Calculated properties

rev-vdW-DF2 run on sublimation Ga2(C3H7S)6(s) → Ga2(C3H7S)6(g) (C3H7S has SMILES CC(C)[S-]), molecular crystal, space group P1̄, Z = 1 per primitive cell, hypothetical packing taken from the Al analogue, ordered model of a disordered crystal (remark: this method missed its lab check on differences between like compounds) finished: change in zero-point energy on sublimation = -3.6 kJ/mol
rev-vdW-DF2 run on solid Gd(C12H22NO2)3 (C12H22NO2 has SMILES CCC(C=C([O-])C(C)(C)C)=NCCOC), molecular crystal, space group P-1, 2 formula units per primitive cell, hypothetical packing copied from the Nd analogue (remark: this method missed its lab check on differences between like compounds) finished: change in zero-point energy on sublimation = -0.8 kJ/mol
rev-vdW-DF2 run on sublimation In2(C5H9O2)2(C4H9)4(s) → In2(C5H9O2)2(C4H9)4(g) (C5H9O2 has SMILES [O-]CC1CCCO1, C4H9 has SMILES [CH2-]C(C)C), molecular crystal, P1̄, Z = 1 per primitive cell, hypothetical packing taken from the Al analogue (remark: this method missed its lab check on differences between like compounds) finished: change in zero-point energy on sublimation = -3.7 kJ/mol
rev-vdW-DF2 run on sublimation 1/2 Hf2(C6H15NSi)2(NMe2)4(s) → HfC10H27N3Si(g) (C6H15NSi has SMILES CC(C)(C)[Si](C)(C)[N-2]), molecular crystal in the P21/c structure, primitive cell of 2 formula units (remark: this method missed its lab check on differences between like compounds) finished: change in zero-point energy on sublimation = -1.9 kJ/mol